First-principles data

With r2SCAN, we obtain for Ag2RhF8 (C2/m, No. 12) (remark: has imaginary modes; may be too low, without LO-TO splitting) a high-frequency edge of the phonon DOS of 603 cm⁻¹.
Calculations on chalcopyrite ZnGeSb2 (I-42d) with r2SCAN+rVV10 (remark: may be too low, without LO-TO splitting) yield a high-frequency edge of the phonon DOS of 231 cm⁻¹.
With r2SCAN, we obtain for HfFeRuSn (F-43m, No. 216) (remark: may be too low, without LO-TO splitting) a high-frequency edge of the phonon DOS of 235 cm⁻¹.
Calculations on ZnCoFe4O8 (F-43m, No. 216) with r2SCAN+U yield a high-frequency edge of the phonon DOS of 663 cm⁻¹, a ⟨ωph⟩ of 353 cm⁻¹, a first-moment Debye temperature of 677 K, a largest gap in the vibrational density of states (VDOS) of 11 cm⁻¹, an E_ZPE of 65.6 meV/atom and a heat capacity per unit mass at constant volume and 298 K of 0.568 J/g·K.
With r2SCAN, we obtain for SrRh2F11 (I4/mcm, No. 140) (remark: may be too low, without LO-TO splitting) a high-frequency edge of the phonon DOS of 715 cm⁻¹.
With r2SCAN+U, we obtain for Sr3Ni2O6 (R-3c) a high-frequency edge of the phonon DOS of 606 cm⁻¹, a maximum ωLO(Γ) of 605 cm⁻¹, a ⟨ωph⟩ of 311 cm⁻¹, a first-moment Debye temperature of 596 K, a largest gap in the vibrational density of states (VDOS) of 29 cm⁻¹ and an E_ZPE of 57.8 meV/atom.
Calculations on Sr2Zn2O2SeS (P3m1, No. 156) with r2SCAN yield a high-frequency edge of the phonon DOS of 611 cm⁻¹, a maximum ωLO(Γ) of 611 cm⁻¹, a ⟨ωph⟩ of 215 cm⁻¹, a first-moment Debye temperature of 412 K, a largest gap in the vibrational density of states (VDOS) of 112 cm⁻¹ and an E_ZPE of 39.9 meV/atom.
With r2SCAN, we obtain for HfNiSi (Pnma, No. 62) (remark: may be too low, without LO-TO splitting) a high-frequency edge of the phonon DOS of 419 cm⁻¹.
Calculations on Ti2AlC (R-3m) with r2SCAN yield a high-frequency edge of the phonon DOS of 679 cm⁻¹, a ⟨ωph⟩ of 346 cm⁻¹, a first-moment Debye temperature of 664 K, a largest gap in the vibrational density of states (VDOS) of 169 cm⁻¹, an E_ZPE of 64.4 meV/atom and a heat capacity per unit mass at constant volume and 298 K of 0.579 J/g·K. In the lab, Ti2AlC (211 MAX phase, P63/mmc) shows a Debye temperature of 746 K (calorimetric).
With r2SCAN, we obtain for BaPdGe3 (I4mm, No. 107) a high-frequency edge of the phonon DOS of 207 cm⁻¹, a ⟨ωph⟩ of 126 cm⁻¹, a first-moment Debye temperature of 241 K, a largest gap in the vibrational density of states (VDOS) of 0 cm⁻¹, an E_ZPE of 23.4 meV/atom and a heat capacity per unit mass at constant volume and 298 K of 0.261 J/g·K.
With r2SCAN+U, we obtain for VMoO2 (Pc, No. 7) (remark: may be too low, without LO-TO splitting) a high-frequency edge of the phonon DOS of 666 cm⁻¹.
With r2SCAN, we obtain for CaSnB2S6 (R-3, No. 148) a high-frequency edge of the phonon DOS of 877 cm⁻¹, a maximum ωLO(Γ) of 877 cm⁻¹, a ⟨ωph⟩ of 303 cm⁻¹, a first-moment Debye temperature of 582 K, a largest gap in the vibrational density of states (VDOS) of 358 cm⁻¹ and an E_ZPE of 56.4 meV/atom.
Calculations on MgCd3S4 (P-43m, No. 215) with r2SCAN+rVV10 yield a high-frequency edge of the phonon DOS of 371 cm⁻¹, a maximum ωLO(Γ) of 369 cm⁻¹, a ⟨ωph⟩ of 194 cm⁻¹, a first-moment Debye temperature of 372 K, a largest gap in the vibrational density of states (VDOS) of 55 cm⁻¹ and an E_ZPE of 36.1 meV/atom.
Calculations on Ti3NbC4 (Cmmm, No. 65) with r2SCAN yield a high-frequency edge of the phonon DOS of 759 cm⁻¹, a ⟨ωph⟩ of 430 cm⁻¹, a first-moment Debye temperature of 825 K, a largest gap in the vibrational density of states (VDOS) of 69 cm⁻¹, an E_ZPE of 80.0 meV/atom and a heat capacity per unit mass at constant volume and 298 K of 0.489 J/g·K.
Calculations on Pb(SCN)2 (C2/c) with r2SCAN+rVV10 yield a high-frequency edge of the phonon DOS of 2109 cm⁻¹, a maximum ωLO(Γ) of 2109 cm⁻¹, a ⟨ωph⟩ of 441 cm⁻¹, a first-moment Debye temperature of 845 K, a largest gap in the vibrational density of states (VDOS) of 1247 cm⁻¹ and an E_ZPE of 82.0 meV/atom.
Calculations on PBr5 (Pbcm, No. 57) with r2SCAN+rVV10 yield a high-frequency edge of the phonon DOS of 476 cm⁻¹, a maximum ωLO(Γ) of 470 cm⁻¹, a ⟨ωph⟩ of 152 cm⁻¹, a first-moment Debye temperature of 291 K, a largest gap in the vibrational density of states (VDOS) of 219 cm⁻¹ and an E_ZPE of 28.2 meV/atom.
Calculations on YMnAlO5 (Pbam, No. 55) with r2SCAN+U yield a high-frequency edge of the phonon DOS of 826 cm⁻¹, a maximum ωLO(Γ) of 826 cm⁻¹, a ⟨ωph⟩ of 427 cm⁻¹, a first-moment Debye temperature of 820 K, a largest gap in the vibrational density of states (VDOS) of 0 cm⁻¹ and an E_ZPE of 79.5 meV/atom.
With r2SCAN+rVV10, we obtain for CdGa2Cl8 (C2/m) a high-frequency edge of the phonon DOS of 435 cm⁻¹, a maximum ωLO(Γ) of 435 cm⁻¹, a ⟨ωph⟩ of 172 cm⁻¹, a first-moment Debye temperature of 330 K, a largest gap in the vibrational density of states (VDOS) of 85 cm⁻¹ and an E_ZPE of 32.0 meV/atom.
Calculations on ScAu3 (Pmmn, No. 59) with r2SCAN yield a high-frequency edge of the phonon DOS of 214 cm⁻¹, a ⟨ωph⟩ of 112 cm⁻¹, a first-moment Debye temperature of 214 K, a largest gap in the vibrational density of states (VDOS) of 60 cm⁻¹, an E_ZPE of 20.8 meV/atom and a heat capacity per unit mass at constant volume and 298 K of 0.152 J/g·K.
With r2SCAN, we obtain for CaC2O2N2 (R3c, No. 161) a high-frequency edge of the phonon DOS of 1613 cm⁻¹, a maximum ωLO(Γ) of 1613 cm⁻¹, a ⟨ωph⟩ of 662 cm⁻¹, a first-moment Debye temperature of 1270 K, a largest gap in the vibrational density of states (VDOS) of 149 cm⁻¹ and an E_ZPE of 123.1 meV/atom.
Calculations on YMgO(BO3) (Pnma, No. 62) with r2SCAN yield a high-frequency edge of the phonon DOS of 1376 cm⁻¹, a maximum ωLO(Γ) of 1376 cm⁻¹, a ⟨ωph⟩ of 465 cm⁻¹, a first-moment Debye temperature of 893 K, a largest gap in the vibrational density of states (VDOS) of 254 cm⁻¹ and an E_ZPE of 86.6 meV/atom.
Calculations on MgCd2ZnSe4 (I-4, No. 82) with r2SCAN+rVV10 yield a high-frequency edge of the phonon DOS of 314 cm⁻¹, a maximum ωLO(Γ) of 314 cm⁻¹, a ⟨ωph⟩ of 149 cm⁻¹, a first-moment Debye temperature of 286 K, a largest gap in the vibrational density of states (VDOS) of 60 cm⁻¹ and an E_ZPE of 27.7 meV/atom.
With r2SCAN, we obtain for Ag6MgF12 (R-3, No. 148) (remark: may be too low, without LO-TO splitting) a high-frequency edge of the phonon DOS of 466 cm⁻¹.
With r2SCAN, we obtain for Sc2Si3 (Fdd2) a high-frequency edge of the phonon DOS of 389 cm⁻¹, a ⟨ωph⟩ of 243 cm⁻¹, a first-moment Debye temperature of 467 K, a largest gap in the vibrational density of states (VDOS) of 26 cm⁻¹, an E_ZPE of 45.3 meV/atom and a heat capacity per unit mass at constant volume and 298 K of 0.634 J/g·K.